First-principles data

crystal  system  functional  remark  result
F/AlN(0001) at θ = 0.75 F per surface Al  surface Al atom (bonded to F and 3 N; 1.7 Å below the adsorbate-free surface's top heavy atom; one of 2 alike) beside intact adsorbed TiCl4, θ = 1.00 nm⁻²  PBEsol ΔSCF on r²SCAN+rVV10 geometries  its lab check passed, but had no case like this; the slab has an unscreened polarization field; the slab's own field lowers the top's lines by roughly 0.55 eV against the substrate's; its calibration, in a metal, may not carry over; a bond of the surface opens  Al 2p3/2 binding energy (referenced to the vacuum level of the adsorbate-free surface, calibrated to one measured line) 79.57 eV
bare Al(111) slab  surface Al atom (bonded to 3 Al, and to F and N of the adsorbate; 1.1 Å above the adsorbate-free surface's top heavy atom) beside reacted NF3 (split into N (on Al) and 3 × F (on Al)), θ = 0.91 nm⁻²  RPBE ΔSCF on r²SCAN+rVV10 geometries  its lab check passed, but had no case like this; other products may be lower  E$_{B}$(Al 2p3/2) (E$_{F}$ = 0, calibrated to one experimental line) 73.10 eV; Al 2p3/2 core-level shift with respect to the substrate line 0.46 eV
bare α-Al2O3(0001)  surface Al atom (bonded to 3 O, and to O of the adsorbate; 0.3 Å above the adsorbate-free surface's top heavy atom) beside intact adsorbed WOCl4, coverage 0.73 per nm²  PBEsol ΔSCF on r²SCAN+rVV10 geometries  its lab check passed, but had no case like this; partly dissociated, with a bond stretched by over 18%; its calibration, in a metal, may not carry over; at best metastable, as a reacted form is lower; a bond of the surface opens  Al 2p3/2 binding energy (referenced to the vacuum level of the adsorbate-free surface, calibrated to one measured line) 78.64 eV
bare InP (110) substrate  Al atom (in C2H6Al; bonded to 2 C, and to 2 P of the surface) of the adsorbed product of the step AlMe3 → AlMe2* + Me*, θ = 0.68 nm⁻²  HSE06 ΔSCF on r²SCAN+rVV10 geometries  its lab check passed, but had no case like this; its calibration, in a metal, may not carry over; the product may have lower forms  Al 2p3/2 binding energy (referenced to the vacuum level of the adsorbate-free surface, calibrated to one measured line) 77.93 eV
bare Ag(111) slab  Al atom (in C2H6Al; bonded to 2 C, and to 3 Ag of the surface) of the adsorbed product of the step AlMe3 → AlMe2* + Me*, θ = 0.87 nm⁻²  r²SCAN ΔSCF on r²SCAN+rVV10 geometries  its lab check passed, but had no case like this; its calibration, in a metal, may not carry over; the product may have lower forms  E$_{B}$(Al 2p3/2) (E$_{F}$ = 0, calibrated to one experimental line) 72.75 eV
α-cristobalite SiO2(101) with 2.4 OSiMe3 and 2.4 OH per nm²  Al atom (bonded to C and 2 Cl, and to O of the surface) of intact adsorbed AlMeCl2, coverage 0.61 per nm²  HSE06 ΔSCF on r²SCAN+rVV10 geometries  its lab check passed, but had no case like this; one of several forms of this termination; its calibration, in a metal, may not carry over  Al 2p3/2 binding energy (referenced to the vacuum level of the adsorbate-free surface, calibrated to one measured line) 79.36 eV
hydroxylated monoclinic HfO2(-111), with 2.3 terminal OH and 2.3 bridging OH per nm²  Al atom (in C3H8AlO2; bonded to 2 O, and to 2 O of the surface) of the adsorbed product of the step O-AlMe(OiPr)* + H2O → O-Al(OH)(OiPr)* + CH4 (earlier: AlMe2(OiPr) monomer binds at O-H and loses Me as CH4), coverage 0.76 per nm²  HSE06 ΔSCF on r²SCAN+rVV10 geometries  its lab check passed, but had no case like this; its calibration, in a metal, may not carry over; the product may have lower forms  Al 2p3/2 binding energy (referenced to the vacuum level of the adsorbate-free surface, calibrated to one measured line) 78.95 eV
hydroxylated (0001) surface of hexagonal La$_{2}$O$_{3}$ with 10.0 OH groups per nm²  Al atom (in AlCl; bonded to Cl, and to 3 O of the surface) of the adsorbed product of the step O-H* + O-AlMeCl* → (O)2AlCl* + CH4 (earlier: AlMe2Cl monomer binds at O-H and loses Me as CH4), θ = 0.83 nm⁻²  r²SCAN ΔSCF on r²SCAN+rVV10 geometries  its lab check passed, but had no case like this; one of several forms of this termination; the surface is metastable, as it has a lower form; its calibration, in a metal, may not carry over; the product may have lower forms; a little less sure, as it converged slowly  Al 2p3/2 binding energy (referenced to the vacuum level of the adsorbate-free surface, calibrated to one measured line) 76.70 eV
(2×1)-reconstructed Si$_{0.5}$Ge$_{0.5}$(100) with each dimer atom capped by a single Cl  Al atom (in C4H10Al; bonded to 2 C, and to Cl of the surface) of reacted AlEt3 (split into C4H10AlCl (with Cl from the slab, with no bond to the surface) and C2H5 (on Si)), θ = 0.82 nm⁻²  PBEsol ΔSCF on r²SCAN+rVV10 geometries  its lab check passed, but had no case like this; one random arrangement of the alloy; its calibration, in a metal, may not carry over; other products may be lower  Al 2p3/2 binding energy (referenced to the vacuum level of the adsorbate-free surface, calibrated to one measured line) 78.38 eV
bare Cu(111)  Al atom (in AlCl2; bonded to 2 Cl, and to 3 Cu of the surface) of the adsorbed product of the step AlCl3 → AlCl2* + Cl*, coverage 1.14 per nm²  r²SCAN ΔSCF on r²SCAN+rVV10 geometries  its lab check passed, but had no case like this; its calibration, in a metal, may not carry over; the product may have lower forms  E$_{B}$(Al 2p3/2) (E$_{F}$ = 0, calibrated to one experimental line) 73.56 eV
bare Rh(111) slab  Al atom (bonded to N, and to 3 Rh of the surface) of intact adsorbed AlH3(NMe3), θ = 1.01 nm⁻²  r²SCAN ΔSCF on r²SCAN+rVV10 geometries  its lab check passed, but had no case like this; partly dissociated, with a bond stretched by over 18%; its calibration, in a metal, may not carry over  E$_{B}$(Al 2p3/2) (E$_{F}$ = 0, calibrated to one experimental line) 73.34 eV
hydroxylated (001) surface of anatase TiO$_{2}$ with 4.7 terminal OH groups per nm²  Al atom (bonded to 3 Cl, and to O of the surface) of intact adsorbed AlCl3, θ = 0.78 nm⁻²  r²SCAN ΔSCF on r²SCAN+rVV10 geometries  its lab check passed, but had no case like this; the real surface's full reconstruction is left out; its calibration, in a metal, may not carry over  Al 2p3/2 binding energy (referenced to the vacuum level of the adsorbate-free surface, calibrated to one measured line) 80.23 eV
bare Pt(111) slab  Al atom (in AlCl2; bonded to 2 Cl, and to 2 Pt of the surface) of the adsorbed product of the step AlCl3 → AlCl2* + Cl*, θ = 0.94 nm⁻²  RPBE ΔSCF on r²SCAN+rVV10 geometries  its lab check passed, but had no case like this; the program warned about the relaxation's electronic state; its calibration, in a metal, may not carry over; the product may have lower forms  E$_{B}$(Al 2p3/2) (E$_{F}$ = 0, calibrated to one experimental line) 73.14 eV
bare silicon (111) in the adatom and rest-atom (2×2) reconstruction  Al atom (in C2H6Al; bonded to 2 C, and to 2 Si of the surface) of reacted AlMe3 (split into C2H6Al (on Si) and CH3 (on Si)), θ = 0.65 nm⁻²  HSE06 ΔSCF on r²SCAN+rVV10 geometries  its lab check passed, but had no case like this; the real surface's full reconstruction is left out; its calibration, in a metal, may not carry over; other products may be lower  Al 2p3/2 binding energy (referenced to the vacuum level of the adsorbate-free surface, calibrated to one measured line) 76.80 eV